{"formula": "Ti4RhPd", "sg": "P4/mmm", "case": "-2% biaxial strain in the (001) plane", "xc": "PBEsol", "remark": "without LO-TO splitting", "highest phonon wavenumber at q = 0 (without LO–TO splitting) [cm^-1]": 330}
{"formula": "LaAlWO₆", "sg": "P312", "xc": "PBEsol", "elastic modulus C33 [GPa]": 185.0, "elastic modulus C44 [GPa]": 53.11, "Hill-averaged Poisson ratio": 0.332, "longitudinal acoustic velocity (polycrystalline average) [km/s]": 5.888, "transverse acoustic velocity v_T in polycrystalline form [km/s]": 2.956, "elastic-constant Debye temperature T_D [K]": 423.3}
{"formula": "orthorhombic RuB₂", "case": "+1.5% shear strain between [001] and [100]", "xc": "WC", "density of states within about 0.2 eV of the Fermi energy [states/eV per atom]": 0.212}
{"formula": "Mo3Ge2Sn", "sg": "P3m1", "xc": "optB88-vdW", "density of states within about 0.4 eV of the Fermi energy [states/eV per atom]": 0.810, "spin polarization near E_F [%]": -4.02, "maximum site-projected spin moment [μB]": 1.814}
{"formula": "Sn₃TeSe₅", "sg": "R3", "case": "+0.75% biaxial strain in the (0001) plane", "xc": "LDA", "E_strain [meV/atom]": 0.848, "mean biaxial stress (tension positive) [GPa]": 0.713}
{"formula": "Ca₂Mg₃Ag", "sg": "R3̄m", "xc": "r2SCAN", "remark": "doubtful", "density of states within about 0.2 eV of the Fermi energy [states/eV per atom]": 0.618}
{"formula": "TiV₂Si₂", "sg": "P4/mbm", "xc": "HSE06", "computed bandgap [eV]": 0.00}
{"formula": "La₂PtCu₃", "sg": "Pmm2", "xc": "HISS", "density of states within about 0.4 eV of the Fermi energy [states/eV per atom]": 0.509}